Computed values

| Compound | Space group | Case | Functional | Remark | Result |
|---|---|---|---|---|---|
| Ni16TlGe15 | No. 6 | dilute-limit Tl incorporation | r²SCAN | - | dopant heat of solution ΔH_sol 1.15 eV; dissolution energy per dopant atom at saturation 1.15 eV; ΔV per solute atom 8.4 Å³; binding energy E_bind between a dopant atom and a vacancy 0.57 eV |
| Ta11CrGe24 | C222 | dilute Cr solute | GGA-PBEsol | - | dopant heat of solution ΔH_sol 0.34 eV; dissolution energy per dopant atom at saturation 0.56 eV; ΔV per solute atom -5.1 Å³; binding energy E_bind between a dopant atom and a vacancy 0.20 eV |
| ScCo7Ga16 | No. 139 | dilute-limit Sc incorporation | r²SCAN | with the Sc on Ga | dopant heat of solution ΔH_sol -0.32 eV; dissolution energy per dopant atom at saturation 1.42 eV; ΔV per solute atom -0.5 Å³ |